Simulation summary

hybrid DFT (HSE06) run on V_O near the a-Al2O3/a-In3GaZn2O8 interface, mixed Ga/In/Zn coordination (1/1/1), 2.8 Å inside a-In3GaZn2O8 from interface 2 (remark: one site in one model; one charge is only metastable; the glass itself may hold the carrier; includes a wider rearrangement of the stack; not converged with the cell's size; a lower structure may be missing; this method missed its lab check; includes rebonding) finished: charge transition level above the a-In3GaZn2O8 VBM for +1 → +2, at the fixed geometry of the initial charge state = 1.11 eV, relaxation energy after the vertical transition from charge +1 to +2 = 1.98 eV, configuration-coordinate difference ΔQ between the +2 and +1 charge states = 44.5 amu^½ Å